DFT results

Crystal; Case; Method; Result
dimerized Si(100) (2×1) carrying 0.8 Cl atoms/nm² on former OH sites of an adlayer of one OH and one H per dimer, with all OH lined up on one side of the row; recoil ejection of SiCl from the surface, COM kick to SiCl along the outward normal, E_recoil = 10.16 eV, 3 Si-Si bonds to slab, group's Si at depth 2.10 Å from topmost atom, A_cell = 1.18 nm², T = 0 K, one run; r²SCAN molecular dynamics; "magnetization integrated over the atomic spheres of the SiCl at 10.3 fs 0.00 Bohr magnetons; magnetization integrated over the atomic spheres of the SiCl at 19.3 fs 0.00 Bohr magnetons; magnetization integrated over the atomic spheres of the SiCl at 31.3 fs 0.00 Bohr magnetons; magnetization integrated over the atomic spheres of the SiCl at 46.3 fs 0.00 Bohr magnetons; magnetization integrated over the atomic spheres of the SiCl at 62.8 fs 0.04 Bohr magnetons; magnetization integrated over the atomic spheres of the SiCl at 85.3 fs 0.09 Bohr magnetons"
Si0.5Ge0.5(100)-(2×1), with one H on each dimer atom, then modified (H replaced by Cl: 4.9 per nm²); recoil ejection of SiCl from the surface, kick along the outward normal to the group SiCl as a whole, which has 3 Si-Ge bonds to the surface and whose Si lies 2.03 Å below the highest atom, 1.22 nm² cell at 0 K, one trajectory after a recoil of 7.965 eV; r²SCAN molecular dynamics; "magnetization integrated over the atomic spheres of the SiCl at 120.3 fs 0.17 Bohr magnetons; magnetization integrated over the atomic spheres of the SiCl at 148.9 fs 0.21 Bohr magnetons; magnetization integrated over the atomic spheres of the SiCl at 181.9 fs 0.25 Bohr magnetons"